Relaxed structures from a DFT study of Ca on Ga's site next to Fe on Ga's site in GaN (P63mc)

They can include metastable forms and reference structures, such as a clean host or a free molecule. Learned potentials proposed many of the starting structures, and made any amorphous part.

A periodic cell (CaFeGa148N150, charge +1, net moment 5 μB), relaxed in DD-r2SCAN (18.4% exact exchange):
300
Lattice="15.8551 0 0 -7.9275 13.7309 0 0 0 15.4707" pbc="T T T"
Ga 0.001 1.824 -0.001
Ga 3.165 1.828 -0.001
Ga 6.328 1.846 0
Ga 12.691 1.836 -0.001
Ga -1.601 4.538 0.003
Ga 1.587 4.562 0
Ga 4.762 4.558 0
Ca 1.51 10.026 0.024
Ga -4.799 10.076 0.003
Ga 7.935 10.073 -0.001
Ga -6.348 12.82 -0.001
Ga -3.183 12.825 0
N 0.001 1.83 1.944
N 3.168 1.83 1.944
N 6.334 1.833 1.945
N 9.512 1.831 1.942
N 12.69 1.834 1.945
N -1.585 4.571 1.946
N 1.583 4.578 1.945
N 4.754 4.57 1.945
N 7.925 4.576 1.943
N 11.099 4.576 1.943
N -3.173 7.323 1.943
N -0.003 7.327 1.923
N 3.174 7.317 1.943
N 6.341 7.323 1.942
N 9.512 7.324 1.943
N -4.762 10.073 1.946
N -1.584 10.066 1.923
N 4.764 10.071 1.942
N 7.933 10.073 1.945
N -6.343 12.817 1.944
N -3.172 12.814 1.945
N -0.004 12.822 1.943
N 3.175 12.822 1.942
N 6.342 12.816 1.944
N 1.585 10.069 2.312
Ga 1.584 0.915 2.58
Ga 4.752 0.917 2.58
Ga 7.92 0.934 2.578
Ga 11.105 0.931 2.577
Ga 14.272 0.915 2.579
Ga 0 3.656 2.581
Ga 3.17 3.658 2.58
Ga 6.342 3.662 2.58
Ga 9.511 3.663 2.576
Ga 12.68 3.66 2.583
Ga -1.601 6.392 2.578
Ga 1.59 6.402 2.578
Ga 4.768 6.392 2.578
Ga 7.928 6.406 2.576
Ga 11.091 6.404 2.579
Ga -3.193 9.15 2.578
Ga 3.268 9.102 2.638
Ga 6.359 9.153 2.577
Ga 9.51 9.152 2.583
Ga -4.762 11.904 2.581
Ga -1.588 11.908 2.578
Ga 4.761 11.903 2.579
Ga 7.928 11.903 2.579
Ga 1.588 12.011 2.638
Ga -0.093 9.101 2.654
N 1.585 0.915 4.523
N 4.755 0.915 4.523
N 7.925 0.916 4.523
N 11.099 0.917 4.522
N 14.269 0.916 4.522
N -0.001 3.662 4.524
N 3.17 3.661 4.523
N 6.342 3.662 4.523
N 9.513 3.662 4.52
N 12.683 3.663 4.525
N -1.584 6.408 4.521
N 1.582 6.41 4.522
N 4.756 6.406 4.523
N 7.928 6.408 4.52
N 11.099 6.409 4.523
N -3.17 9.155 4.521
N 6.344 9.154 4.522
N 9.514 9.153 4.525
N -4.757 11.9 4.524
N -1.585 11.897 4.522
N 4.756 11.9 4.525
N 7.928 11.9 4.522
N -0.015 9.146 4.566
N 3.182 9.147 4.561
N 1.585 11.913 4.561
Ga 0 1.829 5.158
Ga 3.169 1.83 5.158
Ga 6.339 1.834 5.157
Ga 9.513 1.834 5.156
Ga 12.686 1.833 5.157
Ga -1.587 4.573 5.159
Ga 1.585 4.571 5.157
Ga 4.757 4.573 5.157
Ga 7.928 4.578 5.156
Ga 11.096 4.577 5.157
Ga -3.174 7.322 5.159
Ga -0.002 7.303 5.182
Ga 3.173 7.305 5.175
Ga 6.344 7.322 5.156
Ga 9.512 7.322 5.157
Ga -4.761 10.071 5.159
Ga -1.605 10.078 5.182
Ga 1.588 10.071 5.175
Ga 4.775 10.077 5.175
Ga 7.93 10.071 5.157
Ga -6.344 12.817 5.158
Ga -3.176 12.819 5.157
Ga -0.015 12.828 5.175
Ga 3.187 12.828 5.175
Ga 6.346 12.818 5.156
N 0 1.831 7.1
N 3.17 1.831 7.1
N 6.34 1.831 7.099
N 9.513 1.832 7.098
N 12.685 1.832 7.1
N -1.585 4.579 7.103
N 1.585 4.577 7.1
N 4.756 4.576 7.099
N 7.928 4.577 7.099
N 11.098 4.578 7.1
N -3.169 7.325 7.104
N 0 7.321 7.117
N 3.17 7.32 7.112
N 6.343 7.323 7.098
N 9.514 7.323 7.1
N -4.755 10.069 7.103
N -1.588 10.071 7.117
N 1.585 10.069 7.112
N 4.758 10.07 7.111
N 7.928 10.07 7.1
N -6.342 12.816 7.1
N -3.172 12.816 7.1
N -0.003 12.817 7.112
N 3.172 12.818 7.111
N 6.343 12.817 7.098
Ga 1.585 0.915 7.735
Ga 4.755 0.917 7.734
Ga 7.927 0.924 7.736
Ga 11.098 0.922 7.736
Ga 14.27 0.916 7.734
Ga 0 3.659 7.735
Ga 3.172 3.66 7.734
Ga 6.343 3.662 7.733
Ga 9.512 3.663 7.734
Ga 12.682 3.662 7.734
Ga -1.59 6.404 7.742
Ga 1.587 6.4 7.741
Ga 4.763 6.404 7.736
Ga 7.928 6.407 7.734
Ga 11.096 6.407 7.735
Ga -3.177 9.153 7.742
Ga 0 9.154 7.742
Ga 3.174 9.153 7.742
Ga 6.347 9.151 7.736
Ga 9.512 9.153 7.734
Ga -4.759 11.902 7.735
Ga -1.591 11.906 7.741
Ga 1.586 11.904 7.742
Ga 4.762 11.904 7.738
Ga 7.928 11.901 7.734
N 1.585 0.915 9.678
N 4.755 0.916 9.677
N 7.927 0.921 9.676
N 11.098 0.92 9.676
N 14.269 0.915 9.677
N 0 3.661 9.678
N 3.17 3.661 9.677
N 6.342 3.662 9.676
N 9.513 3.663 9.677
N 12.684 3.663 9.677
N -1.584 6.409 9.69
N 1.585 6.404 9.683
N 4.761 6.405 9.676
N 7.929 6.408 9.677
N 11.1 6.409 9.679
N -3.17 9.155 9.69
N 0.002 9.156 9.693
N 3.17 9.153 9.687
N 6.345 9.152 9.676
N 9.514 9.154 9.677
N -4.758 11.901 9.678
N -1.59 11.903 9.683
N 1.584 11.901 9.687
N 4.759 11.902 9.675
N 7.927 11.901 9.677
Ga -0.001 1.828 10.312
Ga 3.169 1.83 10.311
Ga 6.34 1.834 10.31
Ga 9.513 1.834 10.313
Ga 12.685 1.831 10.31
Ga -1.586 4.57 10.311
Ga 1.586 4.569 10.314
Ga 4.758 4.574 10.31
Ga 7.927 4.577 10.311
Ga 11.098 4.576 10.311
Ga -3.175 7.321 10.316
Ga 0.005 7.319 10.299
Ga 3.177 7.315 10.306
Ga 6.344 7.322 10.313
Ga 9.512 7.323 10.311
Ga -4.763 10.073 10.311
Ga -1.587 10.077 10.299
Ga 1.593 10.074 10.315
Ga 4.764 10.073 10.305
Ga 7.928 10.071 10.31
Ga -6.345 12.816 10.312
Ga -3.178 12.82 10.314
Ga -0.004 12.826 10.306
Ga 3.178 12.821 10.305
Ga 6.343 12.817 10.313
N 3.175 7.302 12.242
N 4.764 10.075 12.241
N -0.017 12.831 12.242
N 3.179 12.82 12.241
N -0.002 1.829 12.256
N 3.167 1.829 12.255
N 6.336 1.834 12.253
N 9.513 1.832 12.256
N 12.686 1.83 12.252
N -1.586 4.57 12.254
N 1.584 4.568 12.259
N 4.756 4.571 12.253
N 7.927 4.577 12.255
N 11.098 4.577 12.255
N -3.172 7.323 12.261
N 0.008 7.304 12.27
N 6.342 7.323 12.256
N 9.512 7.324 12.255
N -4.763 10.073 12.254
N -1.599 10.087 12.27
N 1.56 10.055 12.284
N 7.927 10.072 12.252
N -6.345 12.816 12.256
N -3.18 12.82 12.259
N 6.341 12.815 12.257
Fe -0.042 9.13 12.85
Ga 1.583 0.914 12.889
Ga 4.752 0.922 12.89
Ga 7.922 0.93 12.89
Ga 11.1 0.92 12.891
Ga 14.268 0.914 12.89
Ga -0.001 3.654 12.892
Ga 3.174 3.655 12.89
Ga 6.342 3.662 12.889
Ga 9.511 3.663 12.89
Ga 12.678 3.655 12.889
Ga -1.607 6.387 12.896
Ga 1.61 6.388 12.894
Ga 4.766 6.397 12.89
Ga 7.927 6.406 12.89
Ga 11.089 6.403 12.891
Ga -3.2 9.146 12.896
Ga 3.21 9.123 12.887
Ga 6.346 9.154 12.891
Ga 9.504 9.153 12.889
Ga -4.764 11.904 12.892
Ga -1.591 11.931 12.894
Ga 1.578 11.95 12.887
Ga 4.755 11.9 12.889
Ga 7.925 11.901 12.89
N -0.3 8.981 14.657
N 1.584 0.915 14.834
N 4.751 0.917 14.836
N 14.272 0.916 14.836
N 7.904 0.958 14.833
N 11.114 0.952 14.833
N -0.001 3.656 14.837
N 3.169 3.656 14.836
N 6.342 3.662 14.832
N 9.509 3.666 14.834
N 12.674 3.656 14.832
N -1.634 6.351 14.833
N 1.584 6.405 14.841
N 4.781 6.367 14.833
N 7.929 6.403 14.834
N 11.084 6.4 14.834
N -3.245 9.141 14.833
N 3.338 9.053 14.778
N 6.381 9.15 14.833
N 9.503 9.149 14.832
N -4.762 11.903 14.837
N -1.589 11.901 14.841
N 4.756 11.9 14.837
N 7.928 11.902 14.836
N 1.581 12.096 14.778
Ga -0.054 7.222 15.448
Ga -1.701 10.074 15.448
Ga 9.512 1.837 15.462
Ga 7.925 4.576 15.467
Ga 11.092 4.572 15.468
Ga -3.197 7.309 15.469
Ga 3.215 7.293 15.455
Ga 6.347 7.32 15.462
Ga 9.505 7.321 15.468
Ga 4.793 10.055 15.45
Ga 6.341 12.816 15.467
Ga -0.005 12.869 15.455
Ga 3.177 12.855 15.45

A periodic cell (CaFeGa148N150, net moment 4 μB), relaxed in DD-r2SCAN (18.4% exact exchange):
300
Lattice="15.8551 0 0 -7.9275 13.7309 0 0 0 15.4707" pbc="T T T"
Ga 0.002 1.826 0.001
Ga 3.166 1.829 0.001
Ga 6.33 1.846 0.005
Ga 12.692 1.838 0.004
Ga -1.599 4.542 0.007
Ga 1.589 4.568 0.002
Ga 4.763 4.56 0.005
Ga 11.093 4.572 -0.001
Ga -0.05 7.221 -0.002
Ga -3.194 7.31 0.001
Ga 9.505 7.321 -0.001
Ga -4.794 10.076 0.007
Ga -1.699 10.078 -0.002
Ga 7.938 10.073 0.004
Ga -6.346 12.82 0.001
Ga -3.178 12.824 0.002
N 0 1.831 1.945
N 3.169 1.83 1.945
N 6.337 1.833 1.949
N 9.512 1.831 1.942
N 12.687 1.834 1.948
N -1.587 4.573 1.949
N 1.583 4.578 1.945
N 4.756 4.572 1.949
N 7.926 4.576 1.944
N 11.098 4.576 1.945
N -3.174 7.322 1.944
N -0.007 7.326 1.932
N 3.175 7.32 1.946
N 6.341 7.323 1.942
N 9.512 7.324 1.945
N -4.761 10.071 1.949
N -1.587 10.063 1.932
N 4.76 10.068 1.945
N 7.931 10.071 1.948
N -6.342 12.817 1.945
N -3.172 12.814 1.945
N -0.001 12.821 1.946
N 3.171 12.82 1.945
N 6.342 12.816 1.944
N 1.579 10.066 2.148
Ga 1.584 0.915 2.58
Ga 4.755 0.916 2.58
Ga 7.926 0.918 2.579
Ga 11.098 0.915 2.578
Ga 14.269 0.914 2.578
Ga 0 3.66 2.581
Ga 3.17 3.661 2.58
Ga 6.342 3.662 2.582
Ga 9.511 3.66 2.576
Ga 12.681 3.66 2.584
Ga -1.592 6.404 2.582
Ga 1.59 6.412 2.576
Ga 4.758 6.406 2.579
Ga 7.925 6.407 2.576
Ga 11.093 6.405 2.58
Ga -3.178 9.151 2.582
Ga -0.001 9.154 2.625
Ga 3.173 9.155 2.608
Ga 6.341 9.155 2.578
Ga 9.509 9.153 2.584
Ga -4.759 11.902 2.581
Ga -1.579 11.903 2.576
Ga 1.587 11.902 2.608
Ga 4.752 11.898 2.574
Ga 7.925 11.901 2.578
N 1.585 0.915 4.524
N 4.754 0.915 4.524
N 7.924 0.919 4.525
N 11.1 0.92 4.524
N 14.27 0.916 4.523
N -0.001 3.661 4.524
N 3.169 3.661 4.524
N 6.342 3.662 4.525
N 9.512 3.663 4.521
N 12.683 3.663 4.526
N -1.588 6.405 4.525
N 1.582 6.41 4.523
N 4.758 6.404 4.525
N 7.928 6.407 4.521
N 11.098 6.408 4.524
N -3.175 9.154 4.525
N 6.346 9.153 4.524
N 9.513 9.153 4.526
N -4.758 11.9 4.524
N -1.586 11.897 4.523
N 4.756 11.9 4.524
N 7.928 11.901 4.523
N -0.023 9.141 4.564
N 3.189 9.143 4.558
N 1.584 11.922 4.558
Ga 1.587 10.071 5.137
Ga -0.001 1.83 5.157
Ga 3.169 1.83 5.157
Ga 6.34 1.832 5.156
Ga 9.513 1.832 5.154
Ga 12.684 1.831 5.155
Ga -1.587 4.574 5.157
Ga 1.585 4.577 5.154
Ga 4.756 4.575 5.156
Ga 7.927 4.577 5.155
Ga 11.096 4.577 5.157
Ga -3.173 7.322 5.158
Ga -0.004 7.316 5.173
Ga 3.174 7.318 5.166
Ga 6.342 7.323 5.154
Ga 9.511 7.322 5.157
Ga -4.76 10.07 5.157
Ga -1.594 10.07 5.173
Ga 4.763 10.07 5.165
Ga 7.928 10.07 5.155
Ga -6.344 12.816 5.157
Ga -3.172 12.816 5.154
Ga -0.003 12.821 5.166
Ga 3.174 12.822 5.165
Ga 6.341 12.815 5.153
N 0 1.831 7.101
N 3.169 1.83 7.101
N 6.339 1.832 7.1
N 9.512 1.833 7.098
N 12.685 1.832 7.099
N -1.586 4.577 7.103
N 1.585 4.575 7.099
N 4.756 4.575 7.1
N 7.927 4.577 7.1
N 11.098 4.578 7.101
N -3.172 7.323 7.104
N -0.002 7.319 7.116
N 3.17 7.318 7.111
N 6.343 7.322 7.098
N 9.513 7.323 7.101
N -4.757 10.07 7.103
N -1.591 10.071 7.116
N 1.584 10.069 7.099
N 4.76 10.07 7.109
N 7.929 10.07 7.099
N -6.342 12.816 7.101
N -3.174 12.817 7.099
N -0.005 12.818 7.111
N 3.173 12.819 7.109
N 6.345 12.818 7.097
Ga 1.585 0.915 7.734
Ga 4.755 0.917 7.733
Ga 7.927 0.921 7.732
Ga 11.098 0.92 7.732
Ga 14.269 0.915 7.733
Ga 0 3.66 7.733
Ga 3.171 3.661 7.733
Ga 6.342 3.662 7.732
Ga 9.512 3.662 7.734
Ga 12.682 3.661 7.733
Ga -1.589 6.405 7.737
Ga 1.587 6.402 7.734
Ga 4.76 6.405 7.732
Ga 7.927 6.407 7.734
Ga 11.096 6.407 7.735
Ga -3.176 9.153 7.737
Ga 0.004 9.157 7.731
Ga 3.169 9.156 7.729
Ga 6.345 9.152 7.732
Ga 9.511 9.154 7.733
Ga -4.758 11.902 7.733
Ga -1.591 11.905 7.734
Ga 1.586 11.899 7.729
Ga 4.761 11.903 7.73
Ga 7.927 11.901 7.733
N 1.585 0.915 9.679
N 4.755 0.916 9.677
N 7.927 0.923 9.673
N 11.098 0.922 9.673
N 14.27 0.916 9.677
N 0 3.66 9.678
N 3.17 3.661 9.677
N 6.342 3.662 9.676
N 9.512 3.663 9.678
N 12.683 3.663 9.677
N -1.588 6.407 9.685
N 1.584 6.401 9.678
N 4.762 6.404 9.673
N 7.928 6.407 9.678
N 11.098 6.408 9.68
N -3.174 9.153 9.685
N 0.002 9.156 9.689
N 3.17 9.154 9.682
N 6.347 9.15 9.673
N 9.513 9.153 9.677
N -4.758 11.901 9.678
N -1.592 11.903 9.678
N 1.584 11.9 9.682
N 4.762 11.904 9.669
N 7.928 11.901 9.677
Ga -0.001 1.829 10.312
Ga 3.17 1.831 10.311
Ga 6.34 1.833 10.31
Ga 9.513 1.832 10.312
Ga 12.684 1.831 10.31
Ga -1.586 4.571 10.311
Ga 1.586 4.571 10.314
Ga 4.757 4.575 10.31
Ga 7.927 4.577 10.312
Ga 11.097 4.576 10.312
Ga -3.175 7.321 10.314
Ga 0.003 7.316 10.293
Ga 3.176 7.315 10.298
Ga 6.343 7.323 10.312
Ga 9.511 7.323 10.312
Ga -4.763 10.072 10.311
Ga -1.59 10.076 10.293
Ga 1.593 10.074 10.317
Ga 4.765 10.074 10.296
Ga 7.927 10.07 10.31
Ga -6.345 12.816 10.312
Ga -3.176 12.819 10.314
Ga -0.006 12.825 10.298
Ga 3.179 12.821 10.296
Ga 6.343 12.816 10.313
N 3.175 7.297 12.231
N 4.773 10.079 12.229
N -0.021 12.832 12.231
N 3.187 12.826 12.229
N -0.001 1.829 12.257
N 3.168 1.829 12.256
N 6.336 1.835 12.252
N 9.513 1.831 12.256
N 12.687 1.832 12.252
N -1.587 4.568 12.254
N 1.585 4.569 12.259
N 4.756 4.57 12.252
N 7.926 4.577 12.256
N 11.098 4.576 12.256
N -3.174 7.322 12.26
N 0.002 7.296 12.256
N 6.341 7.324 12.256
N 9.511 7.324 12.256
N -4.765 10.073 12.254
N -1.609 10.086 12.256
N 1.569 10.06 12.293
N 7.929 10.072 12.252
N -6.344 12.816 12.257
N -3.179 12.82 12.259
N 6.344 12.817 12.256
Fe -0.044 9.129 12.835
Ga 1.583 0.915 12.89
Ga 4.754 0.921 12.891
Ga 7.922 0.926 12.893
Ga 11.102 0.919 12.894
Ga 14.268 0.914 12.892
Ga -0.001 3.656 12.893
Ga 3.174 3.657 12.891
Ga 6.341 3.662 12.891
Ga 9.51 3.661 12.892
Ga 12.679 3.655 12.891
Ga -1.605 6.387 12.894
Ga 1.605 6.394 12.892
Ga 4.763 6.398 12.893
Ga 7.925 6.407 12.892
Ga 11.09 6.403 12.892
Ga -3.199 9.148 12.894
Ga 3.225 9.12 12.874
Ga 6.346 9.156 12.894
Ga 9.505 9.154 12.891
Ga -4.762 11.903 12.893
Ga -1.588 11.925 12.892
Ga 4.755 11.9 12.888
Ga 7.925 11.901 12.892
Ga 1.582 11.965 12.874
N -0.321 8.969 14.651
N 1.585 0.916 14.835
N 4.751 0.918 14.836
N 14.273 0.917 14.837
N 7.901 0.962 14.833
N 11.119 0.959 14.833
N 0 3.658 14.838
N 3.17 3.657 14.836
N 6.342 3.662 14.834
N 9.51 3.666 14.835
N 12.677 3.659 14.833
N -1.631 6.355 14.832
N 1.585 6.409 14.838
N 4.783 6.363 14.833
N 7.929 6.403 14.835
N 11.086 6.401 14.835
N 3.381 9.032 14.752
N -3.24 9.142 14.832
N 9.507 9.15 14.833
N 6.39 9.151 14.833
N -4.76 11.903 14.838
N -1.586 11.9 14.838
N 4.757 11.901 14.834
N 7.93 11.903 14.837
N 1.585 12.143 14.752
Ca 1.529 10.037 15.388
Ga 9.513 1.835 15.464
Ga 7.925 4.576 15.469
Ga 3.217 7.298 15.467
Ga 6.345 7.322 15.464
Ga 4.795 10.054 15.462
Ga 6.339 12.814 15.469
Ga 0.001 12.869 15.467
Ga 3.176 12.857 15.462

A periodic cell (CaFeGa148N150, charge -1, net moment 5 μB), relaxed in DD-r2SCAN (18.4% exact exchange):
300
Lattice="15.8551 0 0 -7.9275 13.7309 0 0 0 15.4707" pbc="T T T"
Ga 6.349 1.828 0.003
Ga 9.509 1.831 0
Ga 12.67 1.829 0.002
Ga -1.591 4.59 0.002
Ga 4.756 4.583 0.002
Ga 7.925 4.578 0.001
Ga 11.096 4.578 0.001
Ga -3.173 7.326 0
Ga -0.002 7.324 0
Ga 3.172 7.326 0.001
Ga 6.34 7.324 0
Ga 9.511 7.324 0.001
Ga -4.751 10.064 0.003
Ga -1.586 10.069 0
Ga 4.755 10.066 0.001
Ga 7.922 10.066 0.002
Ga 0 12.816 0
Ga 3.169 12.816 0
N -0.262 1.981 1.83
N 6.4 1.834 1.943
N 9.511 1.834 1.943
N 12.62 1.835 1.943
N 3.408 1.967 1.854
N -1.622 4.629 1.943
N 1.585 4.578 1.944
N 4.788 4.627 1.942
N 7.932 4.581 1.944
N 11.09 4.582 1.944
N -3.175 7.323 1.943
N 0 7.329 1.946
N 3.169 7.329 1.946
N 6.343 7.322 1.943
N 9.511 7.316 1.944
N -4.731 10.017 1.943
N 7.899 10.017 1.942
N -1.581 10.068 1.946
N 1.585 10.069 1.943
N 4.75 10.067 1.946
N -6.342 12.541 1.854
N -3.17 12.815 1.943
N 0.004 12.812 1.946
N 3.166 12.812 1.946
N 6.34 12.815 1.944
Ca 1.57 0.924 2.502
Ga 4.801 0.935 2.568
Ga 7.945 0.912 2.583
Ga 11.075 0.912 2.583
Ga 14.212 0.933 2.568
Ga -0.044 3.702 2.568
Ga 3.212 3.691 2.567
Ga 6.344 3.664 2.57
Ga 9.511 3.662 2.576
Ga 12.677 3.665 2.571
Ga -1.594 6.429 2.583
Ga 1.585 6.407 2.577
Ga 4.762 6.426 2.582
Ga 7.926 6.408 2.576
Ga 11.097 6.409 2.576
Ga -3.16 9.14 2.583
Ga 6.329 9.139 2.582
Ga 0.002 9.156 2.578
Ga 3.167 9.156 2.579
Ga 9.512 9.15 2.57
Ga 7.923 11.849 2.567
Ga -4.752 11.851 2.568
Ga -1.588 11.901 2.576
Ga 1.584 11.896 2.578
Ga 4.757 11.9 2.577
N 4.762 0.917 4.524
N 7.931 0.913 4.529
N 11.092 0.913 4.529
N 14.261 0.917 4.523
N -0.006 3.667 4.523
N 3.175 3.667 4.524
N 6.342 3.662 4.521
N 9.512 3.661 4.523
N 12.682 3.663 4.522
N -1.587 6.414 4.529
N 1.585 6.409 4.524
N 4.756 6.414 4.528
N 7.926 6.408 4.523
N 11.098 6.409 4.523
N -3.167 9.151 4.529
N 0.001 9.155 4.524
N 3.168 9.155 4.525
N 6.337 9.151 4.528
N 9.512 9.153 4.521
N -4.755 11.894 4.524
N -1.586 11.9 4.523
N 1.585 11.899 4.524
N 4.755 11.9 4.524
N 7.925 11.894 4.524
N 1.583 0.917 4.745
Ga -0.005 1.833 5.189
Ga 3.173 1.832 5.187
Ga 6.342 1.83 5.156
Ga 9.511 1.832 5.16
Ga 12.681 1.831 5.156
Ga -1.587 4.579 5.156
Ga 1.585 4.571 5.152
Ga 4.755 4.578 5.155
Ga 7.925 4.577 5.153
Ga 11.097 4.577 5.154
Ga -3.173 7.324 5.16
Ga 0 7.324 5.156
Ga 3.169 7.323 5.156
Ga 6.341 7.323 5.16
Ga 9.512 7.324 5.153
Ga -4.757 10.069 5.156
Ga -1.586 10.071 5.156
Ga 1.584 10.07 5.157
Ga 4.755 10.07 5.156
Ga 7.926 10.069 5.155
Ga -6.343 12.813 5.187
Ga -3.177 12.819 5.151
Ga -0.002 12.815 5.156
Ga 3.17 12.814 5.156
Ga 6.347 12.818 5.152
N -0.023 1.844 7.139
N 3.192 1.843 7.138
N 6.347 1.832 7.103
N 9.512 1.833 7.104
N 12.677 1.831 7.103
N -1.59 4.582 7.103
N 1.584 4.577 7.104
N 4.759 4.582 7.103
N 7.928 4.578 7.1
N 11.096 4.578 7.1
N -3.173 7.323 7.104
N -0.001 7.325 7.102
N 3.17 7.325 7.102
N 6.342 7.323 7.104
N 9.512 7.322 7.1
N -4.755 10.064 7.103
N -1.585 10.069 7.102
N 1.584 10.07 7.103
N 4.754 10.069 7.102
N 7.924 10.064 7.103
N -6.343 12.791 7.138
N -3.172 12.816 7.104
N 0 12.815 7.102
N 3.169 12.815 7.102
N 6.341 12.816 7.104
Ga 1.584 0.916 7.708
Ga 4.762 0.916 7.744
Ga 7.928 0.915 7.734
Ga 11.096 0.915 7.734
Ga 14.262 0.916 7.746
Ga -0.005 3.667 7.746
Ga 3.174 3.667 7.744
Ga 6.342 3.662 7.732
Ga 9.512 3.663 7.734
Ga 12.682 3.663 7.732
Ga -1.587 6.41 7.734
Ga 1.584 6.407 7.732
Ga 4.756 6.409 7.734
Ga 7.927 6.408 7.734
Ga 11.096 6.408 7.734
Ga -3.171 9.153 7.734
Ga -0.001 9.154 7.735
Ga 3.17 9.154 7.735
Ga 6.34 9.153 7.734
Ga 9.512 9.153 7.732
Ga -4.755 11.895 7.744
Ga -1.587 11.901 7.732
Ga 1.584 11.9 7.735
Ga 4.756 11.901 7.732
Ga 7.924 11.895 7.744
N 1.584 0.916 9.672
N 4.761 0.914 9.688
N 7.928 0.914 9.678
N 11.095 0.914 9.678
N 14.264 0.915 9.69
N -0.002 3.666 9.69
N 3.172 3.667 9.688
N 6.343 3.663 9.676
N 9.512 3.663 9.679
N 12.68 3.664 9.676
N -1.587 6.411 9.678
N 1.584 6.412 9.676
N 4.756 6.41 9.678
N 7.927 6.408 9.679
N 11.097 6.408 9.679
N -3.17 9.153 9.678
N 0 9.154 9.68
N 3.169 9.155 9.679
N 6.339 9.153 9.678
N 9.512 9.151 9.676
N -4.754 11.897 9.688
N -1.583 11.898 9.676
N 1.585 11.9 9.68
N 4.752 11.898 9.676
N 7.923 11.897 9.688
Ga 0.004 1.828 10.315
Ga 3.166 1.828 10.311
Ga 6.344 1.833 10.312
Ga 9.512 1.831 10.312
Ga 12.679 1.833 10.311
Ga -1.591 4.579 10.311
Ga 1.585 4.582 10.31
Ga 4.759 4.579 10.312
Ga 7.926 4.577 10.314
Ga 11.097 4.578 10.314
Ga -3.172 7.324 10.312
Ga -0.001 7.324 10.313
Ga 3.17 7.324 10.312
Ga 6.341 7.323 10.312
Ga 9.512 7.323 10.314
Ga -4.758 10.066 10.312
Ga -1.586 10.07 10.313
Ga 1.585 10.07 10.314
Ga 4.755 10.07 10.312
Ga 7.927 10.066 10.312
Ga -6.343 12.821 10.311
Ga -3.168 12.813 10.311
Ga -0.001 12.815 10.313
Ga 3.17 12.815 10.313
Ga 6.337 12.812 10.31
N 12.674 1.836 12.25
N -1.595 4.582 12.25
N 1.586 4.586 12.246
N -3.165 12.812 12.247
N 6.334 12.81 12.246
N 0.002 1.829 12.266
N 3.17 1.83 12.258
N 6.348 1.835 12.251
N 9.512 1.832 12.255
N 4.762 4.581 12.252
N 7.927 4.578 12.257
N 11.096 4.578 12.258
N -3.173 7.323 12.255
N -0.001 7.324 12.257
N 3.17 7.325 12.256
N 6.342 7.323 12.255
N 9.512 7.322 12.257
N -4.757 10.062 12.251
N -1.585 10.069 12.256
N 1.585 10.069 12.258
N 4.754 10.069 12.256
N 7.927 10.062 12.252
N -6.342 12.816 12.258
N 0 12.815 12.256
N 3.169 12.815 12.256
Ga 1.591 0.912 12.923
Ga 4.763 0.912 12.878
Ga 7.928 0.916 12.891
Ga 11.096 0.916 12.892
Ga 14.257 0.91 12.875
Ga -0.002 3.675 12.875
Ga 3.171 3.669 12.878
Ga 6.341 3.662 12.894
Ga 9.511 3.662 12.892
Ga 12.682 3.662 12.894
Ga -1.588 6.409 12.892
Ga 1.585 6.409 12.894
Ga 4.756 6.409 12.891
Ga 7.926 6.408 12.892
Ga 11.097 6.409 12.892
Ga -3.172 9.153 12.891
Ga -0.001 9.154 12.893
Ga 3.171 9.154 12.892
Ga 6.341 9.153 12.891
Ga 9.512 9.154 12.894
Ga -4.751 11.895 12.878
Ga -1.585 11.9 12.894
Ga 1.585 11.901 12.893
Ga 4.755 11.899 12.894
Ga 7.921 11.896 12.878
N 4.787 0.904 14.807
N 7.932 0.913 14.831
N 11.085 0.913 14.832
N 14.215 0.89 14.801
N -0.006 3.721 14.801
N 3.173 3.687 14.808
N 6.342 3.662 14.836
N 9.511 3.662 14.836
N 12.68 3.663 14.837
N -1.591 6.42 14.832
N 1.588 6.419 14.837
N 4.757 6.414 14.832
N 7.926 6.408 14.836
N 11.097 6.409 14.836
N 6.336 9.15 14.832
N -3.167 9.151 14.831
N 0 9.155 14.836
N 3.169 9.155 14.836
N 9.512 9.153 14.836
N -4.732 11.878 14.807
N -1.58 11.897 14.836
N 1.584 11.899 14.836
N 4.747 11.892 14.837
N 7.907 11.885 14.808
N 1.614 0.899 14.879
Fe -0.049 1.859 15.429
Ga 3.224 1.854 15.452
Ga 1.588 4.581 15.466
Ga 1.585 10.069 15.469
Ga -6.336 12.757 15.452
Ga -3.172 12.816 15.465
Ga 6.339 12.811 15.466
